Calculated properties

Ca2 S5 Sb2(100) (space group P2₁/c) (outermost layer S, subsurface Ca, from the bulk band edges) was studied in r2SCAN+rVV10, where its electron affinity equals 3.06 eV.
Bi1 O7 Y3(010) (space group P1̄) (outermost layer O, subsurface O and 2 O, from the bulk band edges) was studied in r2SCAN, where its electron affinity equals 4.21 eV.
marcasite-type ruthenium diantimonide(010) (outermost layer Sb, subsurface Ru, from the bulk band edges) was studied in HSE06, where its electron affinity equals 4.76 eV.
The (0001) surface of SiP2Se6 (space group R3) (ending in 3 Se over P, from the bulk band edges) was studied in r2SCAN+rVV10, where its electron affinity equals 4.63 eV.
Within r2SCAN+rVV10, Mg4 Se1 Te3(100) (space group P4̄m2) (outermost layer Mg₂Te₂, subsurface Mg₂TeSe, from the bulk band edges) is found to have an electron affinity of 3.52 eV.
The (111) surface of ThPtSn (space group F-43m) (ending in Th over Pt, from the bulk band edges) was studied in HSE06, where its electron affinity equals 1.74 eV.
Within HSE06, Cu1 Pt2 S4(001) (space group P2/m) (outermost layer half a layer of Pt, subsurface Cu, from the bulk band edges) is found to have an electron affinity of 4.44 eV.
Within HSE06, Ba2 S4 Ti1(100) (space group Pnma) (outermost layer Ba, subsurface 2 S, S, Ti and BaS, from the bulk band edges) is found to have an electron affinity of 2.80 eV.
Within r2SCAN, the (001) surface of La2ZnTiO6 (space group P21/c) (ending in half a plane of La2O2 over 2 O, ZnTi, 2 O, La2O2 and 2 O, from the bulk band edges) is found to have an electron affinity of 0.66 eV.
Within r2SCAN, ferroelectric lithium tantalate(101̄0) (outermost layer O, subsurface LiTaO, from the bulk band edges) is found to have an electron affinity of 3.68 eV.
Within r2SCAN+rVV10, C₇H₃NO₄Pb(011) (space group P2₁/c) (outermost layer H (out of C₂O₂H₃), subsurface H (out of ONH), C, half a layer of C, PbO, ON (out of ONH), Pb, C₂O₂H₂ (out of C₂O₂H₃) and OH, from the bulk band edges) is found to have an electron affinity of 3.08 eV.
The (110) surface of InGa2N3 (space group Cmc21) (ending in InGaN over N, from the bulk band edges) was studied in r2SCAN, where its electron affinity equals 4.19 eV.
hexagonal antiperovskite Ba₃SbN(101̄1) (space group P6₃/mmc) (outermost layer half a layer of N, subsurface 2 Ba, from the bulk band edges) was studied in r2SCAN+rVV10, where its electron affinity equals 1.37 eV.
Within HSE06, Bi1 Gd1 O4(210) (space group P2₁/c) (outermost layer 2 O (out of 3 O), subsurface O, O, O, O (out of 3 O) and O, from the bulk band edges) is found to have an electron affinity of 5.19 eV.
Within HSE06, In2 O6 Zn3(001) (space group P2₁/m) (outermost layer 3 O, subsurface 3 Zn, from the bulk band edges) is found to have an electron affinity of 4.84 eV.
Ga1 Nd3 Ni1 S7(101̄0) (space group P6₃) (outermost layer half a layer of Ni, subsurface 2 S, from the bulk band edges) was studied in r2SCAN (remark: 4f levels left out), where its electron affinity equals 4.17 eV.
Within r2SCAN+rVV10, a (401̄)-oriented surface of bismuth(III) selenide (Bi₂Se₃) (space group C2/m) (outermost layer Se, subsurface Bi, Se, Bi and Se, from the bulk band edges) is found to have an electron affinity of 4.59 eV.
Within r2SCAN, Cu2 Ga1 La1 O7 Sr2(310) (space group Ima2) (outermost layer Cu, subsurface Ga, from the bulk band edges) is found to have an electron affinity of 3.65 eV.
Within r2SCAN, Cl1 Ho1 O3 Te1(101) (space group Pnma) (outermost layer O, subsurface Te and Cl, from the bulk band edges) (remark: 4f levels left out) is found to have an electron affinity of 3.16 eV.
Within HSE06, the (11-2) surface of Pr(SO4)Cl (space group P21/c) (ending in O over O, from the bulk band edges) (remark: 4f levels left out) is found to have an electron affinity of 2.59 eV.
The (021) surface of BaAs2O6 (space group C2/c) (ending in 3 O over O, from the bulk band edges) was studied in HSE06, where its electron affinity equals 3.38 eV.
Within HSE06, the (001) surface of In3AlSb4 (space group I-42m) (ending in half a plane of In over 2 Sb, from the bulk band edges) is found to have an electron affinity of 3.83 eV.
The (110) surface of K2Te (space group Fm-3m) (ending in half a plane of K2Te over K2Te, from the bulk band edges) was studied in HSE06, where its electron affinity equals 1.62 eV.
Ba1 La2 O5 Zn1(102) (space group I4/mcm) (outermost layer La, subsurface O, from the bulk band edges) was studied in r2SCAN, where its electron affinity equals 0.51 eV.